First-principles data

hexagonal AlAuC2Nb4 in P-6m2
functional: PBEsol+DMFT
max. long-lived d moment (PM state): 0.086 μB
max. d-shell μ_inst: 1.698 μB
mass enhancement m*/m: 1.079

tetragonal BrCs2F5KMo in I4mm
functional: PBEsol+DMFT
max. long-lived d moment (PM state): 2.860 μB
max. d-shell μ_inst: 2.969 μB

hexagonal Al3CoGa2Sc3 in P-62m
functional: PBEsol+DMFT
max. long-lived d moment (PM state): 0.109 μB
max. d-shell μ_inst: 1.389 μB
mass enhancement m*/m: 1.100

orthorhombic NiSi2 in Pnnm
functional: PBEsol+DMFT
max. long-lived d moment (PM state): 0.000 μB
max. d-shell μ_inst: 0.975 μB
mass enhancement m*/m: 1.067

tetragonal Mo2PtTi in P42/mmc
functional: PBEsol+DMFT
max. long-lived d moment (PM state): 0.185 μB
max. d-shell μ_inst: 1.786 μB
mass enhancement m*/m: 1.155

trigonal NiPdSe6Tc in P312
functional: PBEsol+DMFT
max. long-lived d moment (PM state): 1.504 μB
max. d-shell μ_inst: 2.220 μB

tetragonal PtRhTaZn in I-4m2
functional: PBEsol+DMFT
max. long-lived d moment (PM state): 0.033 μB
max. d-shell μ_inst: 1.190 μB
mass enhancement m*/m: 1.027

cubic CoGaMn2 in F-43m, +3.6% (001) biaxial strain
functional: PBEsol+DMFT
max. long-lived d moment (PM state): 3.298 μB
max. d-shell μ_inst: 3.517 μB

TaRhPb in F-43m, on the lattice of TaRhSn
functional: PBEsol+DMFT
max. long-lived d moment (PM state): 0.000 μB
max. d-shell μ_inst: 1.204 μB

orthorhombic AlNi4Y in Cmmm
functional: PBEsol+DMFT
max. long-lived d moment (PM state): 0.070 μB
max. d-shell μ_inst: 1.006 μB
mass enhancement m*/m: 1.337

Na2LiRhH6 in Fm-3m
functional: PBEsol+DMFT
max. long-lived d moment (PM state): 0.000 μB
max. d-shell μ_inst: 1.046 μB

Zn2VO4 in C2/m
functional: PBEsol+DMFT
max. long-lived d moment (PM state): 1.000 μB
max. d-shell μ_inst: 1.529 μB

HfVC in Fmmm
functional: PBEsol+DMFT
max. long-lived d moment (PM state): 0.173 μB
max. d-shell μ_inst: 1.809 μB
mass enhancement m*/m: 1.159

tetragonal MnNbPt2 in P4/mmm
functional: PBEsol+DMFT
max. long-lived d moment (PM state): 2.391 μB
max. d-shell μ_inst: 2.965 μB

orthorhombic Rh3V2 in Immm, at 16 gigapascals
functional: PBEsol+DMFT
max. long-lived d moment (PM state): 0.278 μB
max. d-shell μ_inst: 1.861 μB
mass enhancement m*/m: 1.263

hexagonal GePtTi in P63/mmc
functional: PBEsol+DMFT
max. long-lived d moment (PM state): 0.287 μB
max. d-shell μ_inst: 1.649 μB
mass enhancement m*/m: 1.257

inverse Heusler Mn2RuSn in F-43m
functional: PBEsol+DMFT
max. long-lived d moment (PM state): 3.648 μB
max. d-shell μ_inst: 3.791 μB

orthorhombic Al3Ni in Pmmm
functional: PBEsol+DMFT
max. long-lived d moment (PM state): 0.052 μB
max. d-shell μ_inst: 0.979 μB
mass enhancement m*/m: 1.099

Sc2MnNi2Sn in P-3m1
functional: PBEsol+DMFT
max. long-lived d moment (PM state): 3.396 μB
max. d-shell μ_inst: 3.559 μB

cubic PdSb2 in Fm-3m
functional: PBEsol+DMFT
max. long-lived d moment (PM state): 0.000 μB
max. d-shell μ_inst: 0.731 μB
mass enhancement m*/m: 1.009

orthorhombic NbSi in Cmcm
functional: PBEsol+DMFT
max. long-lived d moment (PM state): 0.087 μB
max. d-shell μ_inst: 1.723 μB
mass enhancement m*/m: 1.093

tetragonal B2Ru2Tb in I4/mmm
functional: PBEsol+DMFT
max. long-lived d moment (PM state): 0.124 μB
max. d-shell μ_inst: 1.494 μB
mass enhancement m*/m: 1.103

γ′-Co3Ta, -0.75% (001) biaxial strain
functional: PBEsol+DMFT
max. long-lived d moment (PM state): 0.221 μB
max. d-shell μ_inst: 1.437 μB
mass enhancement m*/m: 1.469

tetragonal Ga2LaNi2 in I4/mmm, in the LaAg2Ga2 lattice
functional: PBEsol+DMFT
max. long-lived d moment (PM state): 0.100 μB
max. d-shell μ_inst: 1.011 μB
mass enhancement m*/m: 1.222

orthorhombic CoMn2Ni3Sc2 in Fmmm
functional: PBEsol+DMFT
max. long-lived d moment (PM state): 3.537 μB
max. d-shell μ_inst: 3.688 μB

monoclinic NiTa in P21/m
functional: PBEsol+DMFT
max. long-lived d moment (PM state): 0.089 μB
max. d-shell μ_inst: 1.065 μB
mass enhancement m*/m: 1.161

VAlO2 in R-3m
functional: PBEsol+DMFT
max. long-lived d moment (PM state): 1.202 μB
max. d-shell μ_inst: 1.986 μB
mass enhancement m*/m: 2.811

orthorhombic AlMo in Pmma
functional: PBEsol+DMFT
max. long-lived d moment (PM state): 0.097 μB
max. d-shell μ_inst: 1.745 μB
mass enhancement m*/m: 1.109

tetragonal B2HfRu2 in I4/mmm
functional: PBEsol+DMFT
max. long-lived d moment (PM state): 0.102 μB
max. d-shell μ_inst: 1.520 μB
mass enhancement m*/m: 1.106

cubic NiSiTa in F-43m
functional: PBEsol+DMFT
max. long-lived d moment (PM state): 0.043 μB
max. d-shell μ_inst: 1.034 μB
mass enhancement m*/m: 1.054

L12 CrPd3, -1% uniaxial deformation along [001]
functional: PBEsol+DMFT
max. long-lived d moment (PM state): 4.278 μB
max. d-shell μ_inst: 4.375 μB

tetragonal Mo5Nb3 in P4/mmm
functional: PBEsol+DMFT
max. long-lived d moment (PM state): 0.072 μB
max. d-shell μ_inst: 1.754 μB
mass enhancement m*/m: 1.087